First-principles data

r²SCAN molecular dynamics gives the recoil ejection of MoF from the surface of initially bare Mo(110), then modified (added F: 1.2 per nm²) (kick along the outward normal to the group MoF as a whole with ligands that it shared with its neighbours, which has 10 Mo-Mo and 2 F-Mo bonds to the surface and whose Mo lies 1.48 Å below the highest atom, 0.84 nm² cell at 0 K, one trajectory after a recoil of 9.008 eV) a kinetic energy of MoF along the surface normal at t = 14.63 fs of 7.71 eV, a kinetic energy of MoF along the surface normal at t = 29.58 fs of 6.05 eV, a kinetic energy of MoF along the surface normal at t = 45.95 fs of 4.81 eV, a kinetic energy of MoF along the surface normal at t = 62.73 fs of 3.85 eV, a kinetic energy of MoF along the surface normal at t = 84.95 fs of 2.72 eV and a kinetic energy of MoF along the surface normal at t = 111.1 fs of 1.79 eV.